Computed values

We ran GGA-PBEsol on a neutral C-on-N antisite (site 2 of 2) in Ti5CN4 [C2/m] (30-atom cell) and found that its near-Fermi-level density of states (DOS, window half-width ≈ 0.4 eV) is 0.344 states/eV per atom.
When a Cu atom occupying a Zn lattice site (Cu(Zn)) (site 1 of 5) in trigonal CdO6Zn5 [P3m1, No. 156] (1 in 15) is calculated with PBE+U+D3(BJ), the calculated gap between the highest occupied and lowest unoccupied levels is 0.144 eV.
When the (010) surface of CaZrCo4Si4 [C2/m] (3.8 Å film) is calculated with GGA-PBEsol, the near-Fermi-level density of states (DOS, window half-width ≈ 0.2 eV) is 1.078 states/eV per atom.
We ran rSCAN on wurtzite SeZn [P6_3mc, No. 186] and found that its calculated largest energy gap near the Fermi level is 1.976 eV and its calculated gap between the highest occupied and lowest unoccupied levels is 1.976 eV. Measurements on SeZn (P63mc) find a band gap of 2.8 eV (wurtzite).
When a (110)-oriented surface of rock salt BaO [Fm-3m, No. 225] (11.7 Å film) is calculated with GGA-PBE (remark: doubtful: it includes the strain energy of another functional's geometry), the surface energy γ is 0.6 J/m2.
We ran r²SCAN on the (100) surface of Ta5NbC6 [C2/m] (9.4 Å film) and found that its vacuum work function is 4.0 eV.
When a Ti atom occupying a Ga lattice site (Ti(Ga)) (next to 4 Sb) in triclinic AsGa2In2Sb3 [P1, No. 1] (1 in 8) is calculated with DFT-LDA (remark: doubtful: the moment doesn't fit the electron count, so bands are partly filled on this k-mesh), the calculated gap between the highest occupied and lowest unoccupied levels is 0.000 eV.
When a neutral vacant Mo site (Va(Mo)) in trigonal MoS2Se2Ta [P3m1, No. 156] (24-atom cell, from the pure elements) is calculated with PBE+D3(BJ), the E_f is 5.7 eV.